Calculated properties

We ran DFT (PBEsol) on Ga4In2AsP3Sb2 (C2) and found that its computed band gap is 0.0 eV.

When beta-HgS (F-43m) (-1% uniaxial strain along [001]) is calculated with r2SCAN meta-GGA, the lowest optical phonon at the zone centre (negative if imaginary) is 155.2 cm⁻¹.

We ran DFT (PBEsol) on ordered MgSe0.5Te0.5 (R-3m) (uniaxially strained by -0.5% along [1-100]) and found that its lowest optical phonon at the zone centre (negative if imaginary) is 78.20 cm⁻¹, its lattice thermal conductivity across the c axis at 300 K is 2.666 W/(m K) and its lattice thermal conductivity along the c axis at 300 K is 3.101 W/(m K).

When Ru2MoNb3 (Cmmm) (biaxial ε_∥ = -0.75%, (001) plane) is calculated with SOGGA, the density of states within about 0.2 eV of the Fermi level is 0.719 states/eV per atom, the energy relative to the unstrained cell is 2.549 meV/atom and the mean in-plane stress, positive in tension is -2.991 GPa.

When BiInCdTe (R3m) is calculated with DFT (PBEsol), the formation energy is -0.1 eV/atom.

When ZrY3O (Pm-3m) is calculated with HSE12, the density of states within about 0.2 eV of the Fermi level is 0.822 states/eV per atom.

When NaLaTe2 (R-3m) is calculated with HSE06 hybrid DFT, the elastic constant C13 is 16.51 GPa, the elastic constant C33 is 36.49 GPa, the elastic constant C44 is 14.21 GPa, the Poisson's ratio (Hill average) is 0.256, the longitudinal speed of sound in a polycrystal is 3.145 km/s and the transverse speed of sound in a polycrystal is 1.801 km/s.

When GaAuTe2 (I-42d) is calculated with SOGGA, the formation energy is -0.1 eV/atom.

We ran SevenNet-l3i5 (machine-learned potential) on LiAgGa2S4 (I-42m) (+2.4% biaxial strain in the (001) plane) and found that its volume is 22 Å³/atom.

When Li2MgCdBiSb (Pmm2) is calculated with r2SCAN+SOC, the formation energy is -0.5 eV/atom.

We ran DFT (PBEsol) on PbSn2ZnS4 (Cm) (-3% biaxial strain in the (100) plane) and found that its computed band gap is 0.5 eV.

When MgCaSrP2 (Cmc2_1) is calculated with PET-OMat-S+D3(BJ) (machine-learned potential), the shear modulus (Hill average) is 33.41 GPa, the Young's modulus (Hill average) is 81.29 GPa, the Poisson's ratio (Hill average) is 0.217, the longitudinal speed of sound in a polycrystal is 5.571 km/s, the transverse speed of sound in a polycrystal is 3.350 km/s and the elastic Debye temperature is 383.1 K.